Within r2SCAN+rVV10, tetragonal NaAgO (I4/mmm) is found to have a mass density of 4.86 g/cc, a ΔE vs. competing phases of -16 meV/atom and a cohesive energy per atom of 3.28 eV/atom.
Within r2SCAN+rVV10, CsInCl3 (Fm-3m) is found to have a mass density of 3.63 g/cc, a ΔE vs. competing phases of 30 meV/atom and a cohesive energy per atom of 3.25 eV/atom.
triclinic Si$_{12}$O$_{23}$ (P1) was studied in r2SCAN meta-GGA, where its mass density equals 2.28 g/cc, its ΔE vs. competing phases equals 37 meV/atom and its cohesive energy per atom equals 6.41 eV/atom.
Within r2SCAN+rVV10, orthorhombic lithium gallium hydride (Cmcm) is found to have a mass density of 2.15 g/cc, a ΔE vs. competing phases of 10 meV/atom and a cohesive energy per atom of 2.49 eV/atom.
hexagonal CaCuGe (P6$_3$/mmc) was studied in r2SCAN meta-GGA, where its mass density equals 4.75 g/cc, its ΔE vs. competing phases equals 28 meV/atom, its cohesive energy per atom equals 3.77 eV/atom and its total DOS at the Fermi energy equals 0.49 per eV per atom.
Within r2SCAN meta-GGA, hexagonal scandium disilicide (P6/mmm) is found to have a mass density of 3.33 g/cc, a ΔE vs. competing phases of 209 meV/atom, a cohesive energy per atom of 4.82 eV/atom and a total DOS at the Fermi energy of 0.60 per eV per atom.
cubic Sc$_2$RuPd (Fm-3m) was studied in r2SCAN meta-GGA, where its mass density equals 7.31 g/cc, its cohesive energy per atom equals 5.41 eV/atom and its total DOS at the Fermi energy equals 0.321 per eV per atom.
monoclinic IBr$_2$Cl (P2$_1$/m) was studied in r2SCAN+rVV10, where its mass density equals 4.14 g/cc, its ΔE vs. competing phases equals 34 meV/atom and its cohesive energy per atom equals 1.55 eV/atom.
monoclinic MgBe$_2$F$_6$ (C2) was studied in r2SCAN meta-GGA, where its mass density equals 1.68 g/cc and its cohesive energy per atom equals 5.14 eV/atom.
monoclinic SrPt$_2$As$_2$ (P2$_1$/c) was studied in r2SCAN meta-GGA, where its mass density equals 10.41 g/cc, its ΔE vs. competing phases equals 65 meV/atom, its cohesive energy per atom equals 4.63 eV/atom and its total DOS at the Fermi energy equals 0.56 per eV per atom.
monoclinic (ClO$_2$)BF$_4$ (Cc) was studied in r2SCAN+D4, where its mass density equals 2.49 g/cc and its ΔE vs. competing phases equals -32 meV/atom.
Within r2SCAN meta-GGA, orthorhombic Y$_2$Ru$_2$Ge (Immm) is found to have a mass density of 7.56 g/cc, a ΔE vs. competing phases of 110 meV/atom, a cohesive energy per atom of 5.46 eV/atom and a total DOS at the Fermi energy of 0.62 per eV per atom.